At the PET-OMAD-S (machine-learned potential) level, Mg2CdPI2Cl (space group P4/mmm, no. 123) (under uniaxial strain of -2% in the [001] direction) shows a strain-induced change in total energy of 3.082 meV per atom and a tension-positive uniaxial stress of -2.023 GPa.

According to MACE-MPA-0 (machine-learned potential), MgPbO3 (space group R3c) has a modulus of rigidity (Hill average) of 64.32 GPa, a polycrystalline Young's modulus (Hill) of 164.2 GPa, an elastic stiffness coefficient c11 of 223.5 GPa, an elastic stiffness coefficient c12 of 93.52 GPa, an elastic stiffness coefficient c13 of 73.91 GPa and an elastic stiffness coefficient c33 of 181.3 GPa.

At the AM05 level, MgCdGa4O8 (space group F-43m) (-1% uniaxial strain along [110]) (remark: doubtful) shows a hole conductivity effective mass (directional harmonic mean) of 2.946 m0.

According to PET-OMat-S+D3(BJ) (machine-learned potential), GeSiC2 (space group P3m1, no. 156) ((0001)-plane biaxial strain: -1%) has a strain-induced change in total energy of 3.694 meV per atom and an average in-plane stress (tensile positive) of -5.454 GPa.

At the GGA-PBEsol level, carobbiite (KF) shows a static dielectric constant of 6. Experimentally, it has a static permittivity of 5.5 (table mostly at 300 K).

According to r2SCAN meta-GGA, Rb2Ni2V4O13 (space group C2/m) has a magnetic moment of 0.2 μB/atom.

At the DFT-LDA level, CsLiTaNbO6 (space group R3m) shows a m_e* of 0.84 m0.

At the PET-OMat-S (machine-learned potential) level, In2PAs (space group R3m) (-3% biaxial strain in the (0001) plane) shows a strain-induced change in total energy of 18.59 meV per atom and an average in-plane stress (tensile positive) of -3.707 GPa.

According to PET-OMat-S (machine-learned potential), TaNbN2 (tantalum niobium nitride) (space group P-6m2, no. 187) has a modulus of rigidity (Hill average) of 218.0 GPa, a polycrystalline Young's modulus (Hill) of 536.5 GPa, an elastic stiffness coefficient c11 of 615.7 GPa, an elastic stiffness coefficient c12 of 192.0 GPa, an elastic stiffness coefficient c13 of 151.7 GPa and an elastic stiffness coefficient c33 of 770.8 GPa.

According to GGA-PBEsol, BaSrZrSnO6 (space group F-43m, no. 216) ((001)-plane biaxial strain: -0.8%) has a strain-induced change in total energy of 2.091 meV per atom and an average in-plane stress (tensile positive) of -2.902 GPa.

At the GGA-PBEsol level, In3GaAsSb3 (space group Pmm2, no. 25) shows an enthalpy of formation of -0.1 eV/atom.

At the r²SCAN+rVV10 level, a nanosheet of ZrSSe (fixed SnSSe cell) (remark: doubtful) shows an EA of 5.2 eV.

At the PET-OMat-S+D3(BJ) (machine-learned potential) level, YScB2S6 (space group R-3, no. 148) shows a frequency of the lowest Γ-point optical mode (negative values denote imaginary frequencies) of 51.53 cm^-1.

According to revPBE, YTaO4 (yttrium tantalum oxide) (space group P2_1, no. 4) ((001)-plane biaxial strain: +2%) (remark: doubtful) has a hole conductivity effective mass (directional harmonic mean) of 2.286 m0.

According to r2SCAN meta-GGA, Pb2ZrHfO6 (space group Pmm2) (+2% biaxial strain in the (001) plane) has a strain-induced change in total energy of 8.840 meV per atom and an average in-plane stress (tensile positive) of 5.105 GPa.

At the GGA-PBEsol level, PdPtGeSi (space group Pm, no. 6) (under an applied pressure of 5 GPa) shows a density of states at the Fermi level of 0.249 states/eV per atom.